According to rigid-ion Morse (force field), the (0001) surface of ilmenite-type ZnSnO3 (R-3) (14.3 Å film) has a surface energy per unit area of 0.87 J/m2.